First-principles data

We ran DFT-LDA on C$_{5}$H$_{8}$BrIN$_{2}$OTe in P$\bar{1}$ (remark: doubtful) and found that its CBM effective mass is 4.09 m₀.